{"formula": "4H-silicon carbide", "case": "P on the Si site adjacent to Mg on the Si site (P(Si)–Mg(Si)), 4H polytype, charge 0, spin 1/2, on the quasi-cubic site of Si and the quasi-cubic site of Si, about C1 symmetry, nucleus: Mg with 4 C at 2.06 to 2.19 Å, part of the defect, 2.19 Å from the atom with the most spin", "xc": "DFT-HSE06", "²⁵Mg nuclear quadrupole coupling constant [MHz]": 16.8, "quadrupole asymmetry parameter": 0.34, "∫(ρ↑ − ρ↓) dV over the atom's Voronoi cell [electrons]": 0.051, "s-projected spin magnetization within the atom's PAW sphere [electrons]": -0.002, "site-projected net spin of p character (PAW sphere) [electrons]": 0.015, "d contribution to the site's PAW-sphere spin magnetisation [electrons]": 0.006}
{"formula": "the reaction Ru(Me-amd)2(CO)2* + H* → Ru(Me-amd)(CO)2* + HMe-amd* on Ru(0001) precovered with 10.1 H per nm²", "case": "1.59 nm² cell, HMe-amd: N,N'-dimethylacetamidine, Me-amd: N,N'-dimethylacetamidinate", "xc": "r²SCAN+rVV10//rev-vdW-DF2", "remark": "the same calculation in rev-vdW-DF2 missed its lab check on clean surfaces' barriers; the search may have missed a lower arrangement of the layer; the clean surface's value is doubtful; the barrier may be too low, as DFT didn't follow the whole path; the clean surface was searched harder than the layer; the clean surface's cell may differ in width", "ΔΔE_TS (covered − clean, each vs. gas phase) [eV]": 0.69}